According to HSE, Nb₂W₃MoC₆ (space group Pmm2, No. 25) has a bulk modulus of 368 GPa.

According to DFT-LDA, Ga substituting for Al (site 2 of 2) in Al2B3As3Sb2 (space group C2) (1 in 10) has a density of states within about 0.4 eV of the Fermi level of 0.110 states/eV per atom.

According to GGA-PBEsol, Cd_{Ga} (site 2 of 2) in hexagonal gallium sesquisulfide (1 in 12) has a substitution energy of 1.22 eV.

According to r²SCAN, Zn substituting for In (site 2 of 2) in In2Ga2AsSb3 (space group Pm) (1 in 8) has a lattice constant a of 7.245 Å, a lattice constant b of 4.314 Å, a lattice constant c of 7.604 Å, a mean distance from the doped site to its 4 nearest neighbours of 2.592 Å and a change in volume per atom of -1.853 %.

According to SevenNet-0 (machine-learned potential), PdFePt5 (space group Cm) has a volume of 14.9 Å³/atom.

According to DFT-LDA, a (1 0 0)-oriented Sc₄SbTe₃ surface (space group I4/mmm, No. 139) (11.6 Å film) has a work function of 3.89 eV.

At the HSE level, La₄Ni₃Sb₈ (space group P-4m2, No. 115) shows a formation energy of -0.93 eV/atom.

According to r²SCAN, Si_{Al} (next to 6 Ag and 4 Al) in YAg₇Al₅ (space group C2, No. 5) (1 in 10) has a substitution energy of 0.79 eV.

According to GGA-PBEsol, Zr_{Eu} in EuCuOSe (space group P4/nmm, No. 129) (1 in 8) has a lattice constant a of 3.897 Å, a lattice constant c of 8.707 Å, a mean distance from the doped site to its 4 nearest neighbours of 2.025 Å and a change in volume per atom of -1.535 %.

According to GGA-PBEsol, Ag3Al7 (space group C2/m) has a bulk modulus of 95 GPa.

At the HSE level, Al substituting for Zn in CdZnS2 (space group I-4m2) (1 in 8) (remark: doubtful: it includes the strain energy of another functional's geometry) shows a substitution energy of 0.91 eV.

At the MS1 level, a (11-20)-oriented BaCaAu₂As₂ surface (space group P-3m1, No. 164) (4.5 Å film) shows an electron affinity of 2.81 eV.

At the PBEsol+U level, a (1 0 0)-oriented PrTiGe surface (space group P4/nmm, No. 129) (4.0 Å film) (remark: doubtful) shows a density of states within about 0.2 eV of the Fermi level of 0.881 states/eV per atom.

At the r²SCAN level, Ga_{Sn} (site 1 of 3) in Sn₃GeSi₆ (space group Cm, No. 8) (1 in 9) shows a substitution energy of -0.10 eV.

According to HSE, the (110) surface of La3Zn2Al (space group P4/mmm) (7.8 Å film) has a calculated band gap of 0.00 eV.

At the HSE level, a neutral Pt vacancy (site 1 of 4) in Pt4SSe5Te2 (space group P1) (24-atom cell) shows a density of states within about 0.4 eV of the Fermi level of 0.159 states/eV per atom.

At the HSEsol+SOC level, a (10-11)-oriented BaAl₂Ti₂O₈ surface (space group P-3, No. 147) (8.2 Å film) shows a calculated smallest direct gap of 5.756 eV.

At the r²SCAN level, ZnCd3SSe2Te (space group Amm2) shows a transverse speed of sound in a polycrystal of 1.788 km/s and an elastic Debye temperature of 197.7 K.

According to MACE-MPA-0 (machine-learned potential), a (0 1 0)-oriented CrCo₅ surface (space group Amm2, No. 38) (7.4 Å film) has a surface energy of 2.67 J/m2.

According to SCAN0, Co_{Nb} in niobium(V) oxide (Nb₂O₅) (space group C2/m, No. 12) (25% Co) has a net spin moment of the cell of 2 μB and a largest spin moment on one atom of 1.267 μB.

At the PET-OMat-S (machine-learned potential) level, Bi substituting for Pt in Tl2PtCl4Br2 (space group I4/mmm) (1 in 4) shows a substitution energy of -0.89 eV.

According to AM05, a (0 0 1)-oriented PtCuZn₃ surface (space group C2/c, No. 15) (6.5 Å film) has a calculated band gap of 0.00 eV.

According to MACE-MPA-0 (machine-learned potential), BiSb₃S₆ (space group P2₁/m, No. 11) has a volume of 26.4 Å³/atom.

According to GGA-PBEsol, a neutral Cr-on-Mo antisite in V4MoCr3 (space group Pmmm) (32-atom cell) has a density of states within about 0.4 eV of the Fermi level of 0.986 states/eV per atom.

According to r2SCAN+rVV10, a (10-10)-oriented Ca₃NiIn₃Ge₂ surface (space group P-62m, No. 189) (6.3 Å film) has a density of states within about 0.2 eV of the Fermi level of 0.829 states/eV per atom.

At the AM05 level, Liᵢ× in Zr₃GeO₈ (space group I-42m, No. 121) (24-atom cell, from the pure elements) (remark: doubtful: it includes the strain energy of another functional's geometry) shows a formation energy of 1.53 eV.

At the r²SCAN level, a (1 1 1)-oriented Ni₆In₂N surface (space group Fm-3m, No. 225) (17.3 Å film) shows a density of states within about 0.2 eV of the Fermi level of 0.674 states/eV per atom.

At the r2SCAN+SOC level, KCuTe (space group P-6m2, No. 187) (remark: doubtful: it includes the strain energy of another functional's geometry) shows a formation energy of -0.69 eV/atom.

According to r²SCAN, Mn_{Ni} in MgNiO₂ (space group Pmmm, No. 47) (1 in 8) has a lattice constant a of 2.966 Å, a lattice constant b of 2.967 Å, a lattice constant c of 4.188 Å, a mean distance from the doped site to its 6 nearest neighbours of 2.127 Å and a change in volume per atom of 1.215 %.

At the HSE level, a (11-20)-oriented Sr₂CaAg₃ surface (space group P-3m1, No. 164) (8.0 Å film) shows a calculated band gap of 0.00 eV.

According to HSE, the (101) surface of Rh5Pd (space group P4/mmm) (10.4 Å film) has a density of states within about 0.2 eV of the Fermi level of 0.919 states/eV per atom.

At the GGA-PBEsol level, V_{Al}× in Mg₂NiAl₃ (space group P6₃/mmc, No. 194) (36-atom cell) shows a density of states within about 0.4 eV of the Fermi level of 0.342 states/eV per atom.